When ordered Ge0.5Si0.5O2 in P21/c, no. 14 is calculated with HSE06, the theoretical band gap E_g is 4.52 eV.

We ran LDA on neutral H at an interstitial site (H_i) in graphite (carbon) in P63/mmc, no. 194 (36-atom simulation cell, with respect to the elemental phases) (remark: doubtful: it includes the strain energy of another functional's geometry) and found that its formation enthalpy is 1.10 eV.

When P substituting for Se in ZrSnS2Se2 in P2/m (1 in 8) is calculated with LDA (remark: doubtful: it includes the strain energy of another functional's geometry), the ΔE_sub is 1.63 eV.

When a F-on-O substitution (F_O) in rock salt magnesium oxide (12.5% F substitution) is calculated with PBE+D3(BJ), the theoretical largest energy gap near the Fermi level is 3.472 eV and the theoretical highest occupied to lowest unoccupied eigenvalue gap is 0.000 eV. Measurements on undoped MgO (Fm-3m) find a band gap of 7.8 eV (direct).

We ran r²SCAN on a Sn-on-Sb substitution (Sn_Sb) (site 1 of 2) in a sheet of GST124 (GeSb2Te4) (sublattice concentration 1/8) (remark: doubtful) and found that its work function is 4.93 eV.

When hexagonal close-packed rhodium(0001) (17.5 Å thick film) is calculated with PBE, the work function is 5.19 eV. Experimentally, Rh (phase not stated) has a work function of 4.8 eV (Richardson constant also fitted, thermionic emission).

We ran WC on an ultrathin sheet of SnCdO2 (tin cadmium oxide) (remark: doubtful) and found that its valence band maximum below the vacuum level is 4.96 eV.

We ran r²SCAN on alpha-titanium monoxide in C2/m, no. 12 and found that its average DOS within approximately ±0.2 eV of the Fermi level is 0.347 states/eV per atom.

When L12 Pt3Cd(111) (6.9 Å thick film) is calculated with vdW-DF-C09 (remark: doubtful: it includes the strain energy of another functional's geometry), the surface energy σ is 1.93 J m⁻².

When the (100) surface plane of Y-Ru compound Y3Ru in Pnma, no. 62 (3.6 Å thick film) is calculated with PBEsol, the work function is 2.85 eV.

We ran PBE on the (110) surface plane of Mo5As4 (molybdenum arsenide) in I4/m, no. 87 (13.7 Å thick film) and found that its theoretical band gap E_g is 0.00 eV.

When the (11-20) surface of RuPt in P-6m2 (5.5 Å film) is calculated with r²SCAN, the average DOS within approximately ±0.2 eV of the Fermi level is 1.589 states/eV per atom.

When the (100) surface plane of CoCuSi2 (cobalt copper silicide) in Pmn21, no. 31 (10.2 Å thick film) is calculated with PBEsol, the average DOS within approximately ±0.2 eV of the Fermi level is 0.454 states/eV per atom.

We ran PBE on the (110) surface plane of Ir-Mn compound IrMn in P4/mmm, no. 123 (3.7 Å thick film) (remark: doubtful) and found that its magnetic moment is 1.64 μB per atom.

We ran LDA on NbWS2Se2 in Cm, no. 8 (remark: doubtful: it includes the strain energy of another functional's geometry) and found that its ΔH_f is -0.95 eV per atom.

When the (11-20) surface of MgZnTe2 in P3m1 (11.0 Å film) is calculated with PBEsol, the surface energy σ is 0.29 J m⁻².